DFT results

crystal & symmetry & case & theory & elastic strain energy [meV per atom] & stress in shear [GPa] \\
\hline
K2SnHfSe4 & P2/m & +2.25% shear strain between [100] and [010] & SOGGA & 1.347 & 0.709 \\